First-principles data

Compound & Symmetry & System & Theory & Remark & Seebeck coefficient α for a doping density of 1e+18/cm³ at 600 K [uV/K] & Seebeck coefficient α for a doping density of 1e+19/cm³ at 600 K [uV/K] & Seebeck coefficient α for a doping density of 1e+20/cm³ at 600 K [uV/K] & Seebeck coefficient α for a doping density of 1e+21/cm³ at 600 K [uV/K] \\
\hline
ordered Cd$_{0.5}$Zn$_{0.5}$Te$_{0.5}$Se$_{0.5}$ & I2$_{1}$2$_{1}$2$_{1}$ & p-type carriers & r2SCAN+SOC & The undoped crystal's own electrons and holes change the coefficient by 10 μV/K or more up to 10¹⁸ per cm³ at 900 K, and the second set's often at heavier doping and lower temperature too. Those values hang on the gap, and on giving electrons and holes the same relaxation time. r2SCAN usually makes a gap too narrow. HSE06 gives these bands a gap of 1.41 eV & 567 & 372 & 196 & 76 \\
YAgP$_{2}$S$_{6}$ & P-31c & p-type carriers & r2SCAN+SOC & - & 784 & 586 & 388 & 193 \\